First-principles data

* PbGeSiS6 [P2]: SevenNet-l3i5 (machine-learned potential) heat of formation -0.13 eV per atom
* lithium titanium oxide LiTiO2 [#160]: DFT (r2SCAN) heat of formation -2.76 eV per atom